DFT results

We ran r²SCAN+rVV10 on rhombohedral RhSc$_3$S$_6$ (space group R3) and found that its formation enthalpy is -1.71 eV per atom. When tetragonal AlAsS$_4$ (space group P$\bar{4}$2c) is calculated with DFT (r2SCAN), the formation enthalpy is -0.52 eV per atom. We ran DFT (r2SCAN) on CuPt14TcO16 (space group P-1) and found that its formation enthalpy is -0.47 eV per atom. When orthorhombic AlGa$_3$N$_4$ (space group Amm2) is calculated with hybrid DFT (HSE06), the formation enthalpy is -0.74 eV per atom. When La4Nd2O9 (space group C2/m) is calculated with DFT (r2SCAN), the formation enthalpy is -3.65 eV per atom. When orthorhombic InCuO$_3$ (space group Cmcm) (spin-unpolarized) is calculated with DFT (r2SCAN), the formation enthalpy is -1.19 eV per atom. We ran HSE06+D3 on orthorhombic Mo$_{17}$NiS$_{36}$ (space group Amm2) (spin-unpolarized) and found that its formation enthalpy is -0.87 eV per atom. We ran DFT (r2SCAN) on orthorhombic GaInF$_4$ (space group Pnma) and found that its formation enthalpy is -2.55 eV per atom.